Calculated properties

crystal  symmetry  case  method  calculated band gap [eV]  experiment
Ni5Si  Pmmn  -  HSE03  0.00  -
TaFeSi  Pnma  (100) facet, film thickness 9.2 Å  HSE06 hybrid DFT  0.00  -
MoRu2Ni  Imm2  (100) surface, 5.4 Å film  r²SCAN+rVV10  0.00  -
Nb2In  P21/m  -  HSE06 hybrid DFT  0.00  -
ThCd2  P6/mmm  (10-11) facet, film thickness 13.3 Å  HSE06 hybrid DFT  0.00  -
Nb2MoZn  P4/mmm  (110) facet, film thickness 11.5 Å  HSE06 hybrid DFT  0.00  -
Mg2SeI2  P-3m1  two-dimensional (2D) nanosheet, 1 ML  DFT-LDA  2.50  -
Sc2Pd2Ge  C2/c  -  DFT (PBEsol)  0.00  -
V5W4Cr  P4/mmm  (110) facet, film thickness 8.5 Å  r²SCAN+rVV10  0.00  -
La5AgZn4  -  (110)-oriented film, ca. 8 Å thick  HSE06 hybrid DFT  0.00  -
SrPt2ZnGe  I-4m2  (100) surface, 10.8 Å film  r2SCAN meta-GGA  0.00  -
Na2CuF4  P21/c  -  DFT-LDA  0.44  -
LiSiGeAs3  Cc  -  HSE06 hybrid DFT  0.45  -
Au3InAl  P21/m  (010) facet, film thickness 8.5 Å  HSE06 hybrid DFT  0.00  -
ordered CaZn0.5Cd0.5P  P2/m  -  r2SCAN meta-GGA  1.14  -
K4CdBi2  R-3m  (11-20) facet, film thickness 15.2 Å  r2SCAN meta-GGA  0.49  -
CsPdBr3  C2/m  (010) facet, film thickness 5.4 Å  r2SCAN meta-GGA  1.84  -
Li2HPS4  P1  -  WC  2.55  -
Au5Al  P-62m  -  HSE06 hybrid DFT  0.00  -
Ta2MoMn  P4/mmm  (110) facet, film thickness 8.8 Å  DFT (PBEsol)  0.00  -
ordered Cd0.6Zn0.4S0.6Se0.4  Imm2  -  r²SCAN+rVV10  1.36  -
Nb2ZrVB3  Cm  -  HSE06 hybrid DFT  0.00  -
CdZn2Te3  Cmc21  -  HSE06 hybrid DFT  1.93  -
Nb4MnRuIr6  C2/m  -  PBEsol+DMFT  0.00  -
B2 caesium auride  -  -  r2SCAN meta-GGA  1.31  optical gap 2.6 eV (CsCl type, 298 K)
MgPb2Sn2S5  R3m  -  HSE06 hybrid DFT  0.32  -
BaBiS2F  P4/nmm  (100) facet, film thickness 8.4 Å  r²SCAN+SOC  1.16  -
NiPo  P63/mmc  -  DFT-LDA  0.00  -
MgPd2Sb  Fm-3m  (110) facet, film thickness 9.1 Å  DFT (PBEsol)  0.00  -
ordered ScOCl0.5Br0.5  Pmm2  two-dimensional (2D) nanosheet, 2 monolayers  HISS  5.48  -
CaIrIn2  Cmcm  (001) facet, film thickness 8.0 Å  DFT (PBEsol)  0.00  -
Sr4BiTe2Br  I4/mmm  -  DFT (PBEsol)  0.86  -